DFT results

Formula, Space group, experiment, Functional, E_form [eV per atom]
α-sodium vanadium trioxide, "C2/c, monoclinic", formation enthalpy = -1145.8 kJ/mol (298 K), r2SCAN+rVV10, -2.52
Ge2B2O7, P-1, -, r2SCAN, -2.04
ErPdHg, P-62m, -, r2SCAN, -0.78
hexagonal Pt2 Sn1 Th1, "P6_3/mmc, hexagonal", -, r2SCAN, -1.06
GdCuO2, Pnma, -, r2SCAN, -2.49
tetragonal Al1 B1 Ge3 O12 Si1 Tl2, "I-4, tetragonal", -, r2SCAN, -2.13
π-stannous selenide, "P2_13, cubic", SnSe (SOL-B): formation enthalpy = -22.6 kcal/mol (298 K), PBEsol, -0.42
hexagonal Ge2 Na1 Pd3, "P6/mmm, hexagonal", -, r2SCAN, -0.45
monoclinic As2 Se2 Te1, "C2/m, monoclinic", -, r2SCAN+rVV10, -0.09
rhombohedral calcium monoaluminate (CaAl2O4), "R3m, rhombohedral", "CaAl2O4 (P21/c): formation enthalpy = -2326.3 kJ/mol, or -3.4444 eV/atom (298.15 K)", r2SCAN, -3.16
α-PbO2-type titanium(IV) oxide, -, TiO2 (phase not stated): formation enthalpy = -3.264 eV/atom (298 K), r2SCANh, -3.36
rhombohedral Be6 Li1, "R-3, rhombohedral", -, r2SCAN, 0.12
rhombohedral Hf1 O3 V1, "R3c, rhombohedral", -, r2SCAN+U, -3.16
hexagonal Bi2 In1 Rh3, "P-6m2, hexagonal", -, rev-vdW-DF2, -0.13
monoclinic Ba2 La1 N4 P1, "P2_1/m, monoclinic", -, r2SCAN, -1.21
CaAl3, P63/mmc, -, r2SCAN, -0.26
cubic Co2 Rh1 Te4, "Fd-3m, cubic", -, r2SCAN, -0.16
monoclinic Cu10 Hf3 Mg5 O20 Ti2, "C2/m, monoclinic", -, HSE06, -2.15
orthorhombic F2 Mg1 O2 Sn1, "Pca2_1, orthorhombic", -, r2SCAN, -2.76
monoclinic Cd1 Se4 Zn3, "P2_1, monoclinic", -, r2SCAN+rVV10, -0.80
LuScAl2O6, P21/m, -, r2SCAN, -3.58
orthorhombic O1 P2, "Cmce, orthorhombic", -, rev-vdW-DF2, -0.48
monoclinic As1 O3 Sb1, "P2_1/c, monoclinic", -, r2SCAN+rVV10, -1.35
orthorhombic ZnGeN2, Pna21, -, r2SCAN, -0.34